Calculated properties

According to DFT (r2SCAN), Cs2AuF6 (I4/mmm) has an electron effective mass mn* (density of states) of 5.7 m0, a conduction-band effective DOS at 300 K of 3.4e+20 cm⁻³, an energy difference from the first conduction band to the next with the same spin of 0.36 eV, a mdh* of 29 m0, an effective valence band density of states (300 K) of 3.8e+21 cm⁻³ and a valence-band separation Ev1 − Ev2 within the VBM spin channel of 1.66 eV.
At the DFT (r2SCAN) level, Ce₂O(PO₄)₂ (Cmce) shows an electron effective mass mn* (density of states) of 30 m0, a conduction-band effective DOS at 300 K of 4.1e+21 cm⁻³, a splitting between the lowest and second-lowest conduction bands of 0.00 eV, an effective mass of holes of 5.3 m0, a mdh* of 12 m0 and an effective valence band density of states (300 K) of 1.1e+21 cm⁻³.
According to DFT (r2SCAN), Na2Pt(BO3)2 (R-3) has an electron effective mass mn* (density of states) of 5.4 m0, a conduction-band effective DOS at 300 K of 3.1e+20 cm⁻³, a splitting between the lowest and second-lowest conduction bands of 0.55 eV, an effective mass of holes of 2.9 m0, a mdh* of 9.0 m0 and an effective valence band density of states (300 K) of 6.8e+20 cm⁻³.
According to r2SCAN+rVV10, Rb₂CuBr₄ (P4/mmm) has an electron effective mass mn* (density of states) of 15 m0, a conduction-band effective DOS at 300 K of 1.5e+21 cm⁻³, an energy difference from the first conduction band to the next with the same spin of 2.47 eV, an effective mass of holes of 3.1 m0, a mdh* of 6.6 m0 and an effective valence band density of states (300 K) of 4.3e+20 cm⁻³.
At the DFT (r2SCAN) level, NaIn(SeO4)2 (C2/m) shows an electron effective mass mn* (density of states) of 0.53 m0, a conduction-band effective DOS at 300 K of 9.6e+18 cm⁻³, a splitting between the lowest and second-lowest conduction bands of 1.78 eV, an effective mass of holes of 2.9 m0, a mdh* of 3.9 m0 and an effective valence band density of states (300 K) of 1.9e+20 cm⁻³.
At the DFT (r2SCAN) level, Ho2SiO4Se (Pbcm) shows an electron effective mass mn* (density of states) of 3.2 m0, a conduction-band effective DOS at 300 K of 1.5e+20 cm⁻³, a splitting between the lowest and second-lowest conduction bands of 0.01 eV, an effective mass of holes of 0.94 m0, a mdh* of 4.2 m0 and an effective valence band density of states (300 K) of 2.2e+20 cm⁻³.
According to r2SCAN+rVV10, RbKTcBr6 (P-31c) has an electron effective mass mn* (density of states) of 8.1 m0, a conduction-band effective DOS at 300 K of 5.8e+20 cm⁻³, an energy difference from the first conduction band to the next with the same spin of 0.00 eV, an effective mass of holes of 11 m0, a mdh* of 12 m0 and an effective valence band density of states (300 K) of 9.8e+20 cm⁻³.
According to r2SCAN+rVV10, Fr₂AgBiCl₆ (Fm3̄m) has an electron effective mass mn* (density of states) of 0.98 m0, a conduction-band effective DOS at 300 K of 2.4e+19 cm⁻³, a splitting between the lowest and second-lowest conduction bands of 1.72 eV, an effective mass of holes of 0.47 m0, a mdh* of 1.2 m0 and an effective valence band density of states (300 K) of 3.3e+19 cm⁻³.
According to r2SCAN+rVV10, RaSr₂S₃ (P3̄m1) has an electron effective mass mn* (density of states) of 1.1 m0, a conduction-band effective DOS at 300 K of 2.8e+19 cm⁻³, a splitting between the lowest and second-lowest conduction bands of 1.59 eV, an effective mass of holes of 1.0 m0, a mdh* of 1.4 m0 and an effective valence band density of states (300 K) of 3.9e+19 cm⁻³.
According to r2SCAN+rVV10, rock-salt SrTe (Fm-3m) has an electron effective mass mn* (density of states) of 0.91 m0, a conduction-band effective DOS at 300 K of 2.2e+19 cm⁻³, a splitting between the lowest and second-lowest conduction bands of 2.44 eV, an effective mass of holes of 0.65 m0, a mdh* of 1.3 m0 and an effective valence band density of states (300 K) of 3.8e+19 cm⁻³.
At the r2SCAN+rVV10 level, GdCl₃ (Cmcm) shows an electron effective mass mn* (density of states) of 31 m0, a conduction-band effective DOS at 300 K of 4.3e+21 cm⁻³, an energy difference from the first conduction band to the next with the same spin of 0.00 eV, an energy separation to the opposite-spin conduction band minimum of 0.32 eV, an effective mass of holes of 1.3 m0 and an effective hole mass in the layer plane of 0.96 m0.
At the DFT (r2SCAN) level, FeAsP (P2₁/c) shows an electron effective mass mn* (density of states) of 2.4 m0, a conduction-band effective DOS at 300 K of 9.2e+19 cm⁻³, a splitting between the lowest and second-lowest conduction bands of 0.31 eV, an effective mass of holes of 2.1 m0, a mdh* of 6.0 m0 and an effective valence band density of states (300 K) of 3.7e+20 cm⁻³.
According to r2SCAN+rVV10, Cs₂Sn₂ICl₅ (Amm2) has an electron effective mass mn* (density of states) of 0.62 m0, a conduction-band effective DOS at 300 K of 1.2e+19 cm⁻³, a splitting between the lowest and second-lowest conduction bands of 0.12 eV, an effective mass of holes of 0.18 m0, a mdh* of 0.19 m0 and an effective valence band density of states (300 K) of 2.1e+18 cm⁻³.
According to DFT (r2SCAN), K₂TlScF₆ (R3̄) has an electron effective mass mn* (density of states) of 1.4 m0, a conduction-band effective DOS at 300 K of 4.3e+19 cm⁻³, a splitting between the lowest and second-lowest conduction bands of 0.95 eV, an effective mass of holes of 2.4 m0, a mdh* of 5.1 m0 and an effective valence band density of states (300 K) of 2.9e+20 cm⁻³.
According to r2SCAN+rVV10, C₉H₅NO₃ (Pbcn) has an electron effective mass mn* (density of states) of 5.9 m0, a conduction-band effective DOS at 300 K of 3.6e+20 cm⁻³, a splitting between the lowest and second-lowest conduction bands of 0.00 eV, an effective mass of holes of 17 m0, a mdh* of 15 m0 and an effective valence band density of states (300 K) of 1.4e+21 cm⁻³.
According to r2SCAN+rVV10, RbCd4AsP2 (R-3m) has an electron effective mass mn* (density of states) of 0.063 m0, a conduction-band effective DOS at 300 K of 4e+17 cm⁻³, a splitting between the lowest and second-lowest conduction bands of 0.67 eV, an effective mass of holes of 0.50 m0, a mdh* of 1.0 m0 and an effective valence band density of states (300 K) of 2.6e+19 cm⁻³.
According to r2SCAN+U, PbMgCo₂F₈ (P2/m) has an electron effective mass mn* (density of states) of 43 m0, a conduction-band effective DOS at 300 K of 7.1e+21 cm⁻³, an energy difference from the first conduction band to the next with the same spin of 0.00 eV, an effective mass of holes of 2.4 m0, a mdh* of 2.2 m0 and an effective valence band density of states (300 K) of 8.1e+19 cm⁻³.
According to r2SCAN+rVV10, LaBrClF (R3m) has an electron effective mass mn* (density of states) of 45 m0, a conduction-band effective DOS at 300 K of 7.6e+21 cm⁻³, a splitting between the lowest and second-lowest conduction bands of 0.03 eV, an effective mass of holes of 1.5 m0, a mdh* of 1.9 m0 and an effective valence band density of states (300 K) of 6.6e+19 cm⁻³.
According to DFT (r2SCAN), La₂HfVN₅ (Cmc2₁) has an electron effective mass mn* (density of states) of 0.69 m0, a conduction-band effective DOS at 300 K of 1.4e+19 cm⁻³, a splitting between the lowest and second-lowest conduction bands of 0.57 eV, an effective mass of holes of 1.1 m0, a mdh* of 1.1 m0 and an effective valence band density of states (300 K) of 2.9e+19 cm⁻³.
According to r2SCAN+rVV10, KAgPaTe3 (Cmcm) has an electron effective mass mn* (density of states) of 8.7 m0, a conduction-band effective DOS at 300 K of 6.4e+20 cm⁻³, an energy difference from the first conduction band to the next with the same spin of 0.00 eV, a mdh* of 25 m0, an effective valence band density of states (300 K) of 3.1e+21 cm⁻³ and a valence-band separation Ev1 − Ev2 within the VBM spin channel of 0.00 eV.
At the DFT (r2SCAN) level, BaAg₂SiF₈ (P2/m) shows an electron effective mass mn* (density of states) of 0.60 m0, a conduction-band effective DOS at 300 K of 1.2e+19 cm⁻³, a splitting between the lowest and second-lowest conduction bands of 2.35 eV, an effective mass of holes of 11 m0, a mdh* of 11 m0 and an effective valence band density of states (300 K) of 9.7e+20 cm⁻³.
At the r2SCAN+rVV10 level, Cs₂TiP₂ (Ibam) shows an electron effective mass mn* (density of states) of 1.9 m0, a conduction-band effective DOS at 300 K of 6.8e+19 cm⁻³, a splitting between the lowest and second-lowest conduction bands of 0.00 eV, an effective mass of holes of 0.39 m0, a mdh* of 0.68 m0 and an effective valence band density of states (300 K) of 1.4e+19 cm⁻³.
According to r2SCAN+rVV10, Na₂CeMgTe₄ (P2/m) has an electron effective mass mn* (density of states) of 37 m0, a conduction-band effective DOS at 300 K of 5.7e+21 cm⁻³, a splitting between the lowest and second-lowest conduction bands of 0.00 eV, an effective mass of holes of 1.6 m0, a mdh* of 4.1 m0 and an effective valence band density of states (300 K) of 2.1e+20 cm⁻³.
At the r2SCAN+rVV10 level, RbUOSe2 (P21/m) shows an electron effective mass mn* (density of states) of 13 m0, a conduction-band effective DOS at 300 K of 1.2e+21 cm⁻³, an energy difference from the first conduction band to the next with the same spin of 0.03 eV, a mdh* of 28 m0, an effective valence band density of states (300 K) of 3.8e+21 cm⁻³ and a valence-band separation Ev1 − Ev2 within the VBM spin channel of 0.03 eV.
At the r2SCAN+rVV10 level, C₈H₁₄O₆ (P2₁) shows an electron effective mass mn* (density of states) of 1.4 m0, a conduction-band effective DOS at 300 K of 4e+19 cm⁻³, a splitting between the lowest and second-lowest conduction bands of 0.35 eV, an effective mass of holes of 8.5 m0, a mdh* of 9.6 m0 and an effective valence band density of states (300 K) of 7.5e+20 cm⁻³.
According to DFT (r2SCAN), K₃Np₂TiS₆ (C2/m) has an electron effective mass mn* (density of states) of 0.66 m0, a conduction-band effective DOS at 300 K of 1.3e+19 cm⁻³, an energy difference from the first conduction band to the next with the same spin of 0.23 eV, an energy separation to the opposite-spin conduction band minimum of 0.61 eV, an effective mass of holes of 1.6 m0 and a mdh* of 1.3 m0.
According to r2SCAN+U+rVV10, Cs₂HgWCl₆ (R3̄m) has an electron effective mass mn* (density of states) of 11 m0, a conduction-band effective DOS at 300 K of 9.7e+20 cm⁻³, an energy difference from the first conduction band to the next with the same spin of 0.91 eV, an effective mass of holes of 0.84 m0, a mdh* of 0.87 m0 and an effective valence band density of states (300 K) of 2e+19 cm⁻³.
At the DFT (r2SCAN) level, Rb₃CmF₈ (I4/mmm) shows an electron effective mass mn* (density of states) of 8.2 m0, a conduction-band effective DOS at 300 K of 5.9e+20 cm⁻³, an energy difference from the first conduction band to the next with the same spin of 0.72 eV, an energy separation to the opposite-spin conduction band minimum of 2.51 eV, an effective mass of holes of 12 m0 and a mdh* of 9.4 m0.
At the r2SCAN+U+rVV10 level, NaCrCl₄ (C2/c) shows an electron effective mass mn* (density of states) of 11 m0, a conduction-band effective DOS at 300 K of 9.4e+20 cm⁻³, an energy difference from the first conduction band to the next with the same spin of 0.00 eV, an energy separation to the opposite-spin conduction band minimum of 1.11 eV, an effective mass of holes of 3.2 m0 and a mdh* of 1.9 m0.
According to DFT (r2SCAN), GeSe (R3m) has an electron effective mass mn* (density of states) of 0.59 m0, a conduction-band effective DOS at 300 K of 1.1e+19 cm⁻³, a splitting between the lowest and second-lowest conduction bands of 0.81 eV, an effective mass of holes of 0.30 m0, a mdh* of 1.9 m0 and an effective valence band density of states (300 K) of 6.7e+19 cm⁻³.
According to r2SCAN+rVV10, Tl₅BiS₄ (C2/m) has an electron effective mass mn* (density of states) of 0.91 m0, a conduction-band effective DOS at 300 K of 2.2e+19 cm⁻³, a splitting between the lowest and second-lowest conduction bands of 0.93 eV, an effective mass of holes of 0.48 m0, a mdh* of 0.98 m0 and an effective valence band density of states (300 K) of 2.4e+19 cm⁻³.
According to r2SCAN+rVV10, K₄ZrTe₄ (P4₂/nmc) has an electron effective mass mn* (density of states) of 3.7 m0, a conduction-band effective DOS at 300 K of 1.8e+20 cm⁻³, a splitting between the lowest and second-lowest conduction bands of 0.00 eV, an effective mass of holes of 2.4 m0, a mdh* of 2.2 m0 and an effective valence band density of states (300 K) of 8e+19 cm⁻³.